DFT results

When a W atom (bonded to 6 C) of intact adsorbed W(CO)6 on clean monoclinic ZrO2(-111) surface (surface coverage 0.75 nm⁻²) is calculated with r2SCAN ΔSCF on r2SCAN+rVV10 geometries (remark: its lab check passed, but had no case like this; its calibration, in a metal, may not carry over; less sure for a transition metal in a compound), the binding energy E_b of the tungsten 4f7/2 level with respect to the vacuum level of the surface without adsorbates (calibrated to one measured line) is 36.38 eV.
We ran RPBE//rev-vdW-DF2 on Cu(dmap)2 adsorbed on Al/Cu-terminated η2-CuAl(001) (axes b < c < a) (dmap: 1-dimethylamino-2-propoxide) (remark: the same calculation in rev-vdW-DF2 missed its lab check) and found that its adsorption energy ΔE_ads (exothermic negative) is -2.72 eV and its formation energy E_f with respect to solid copper and gaseous CH4, H2O, NH3 and H2 is 10.37 eV.